DFT results

- CH3C(CH3)N adsorbed on Mo(111): rev-vdW-DF2 q_ads (Bader) -1.13 e, change in work function due to adsorption of one adsorbate per 1.2 nm² -0.33 eV, highest adsorbate normal-mode frequency (harmonic approximation) 3003 cm⁻¹